When Na2OsZnC6N6 (space group Fm-3m, cubic) is calculated with MS2, the volume is 18 Å³/atom.

When Sc2AlN3 (space group Immm) (at 6 GPa) is calculated with PET-MAD-S 1.6 (machine-learned potential), the volume is 10 Å³/atom.

We ran PBEsol on NiPdAu2Sn8 (space group I4/mmm, tetragonal) and found that its volume is 23 Å³/atom.

We ran optB86b-vdW on NaAgC2 (space group P4/mmm, tetragonal) and found that its volume is 18 Å³/atom.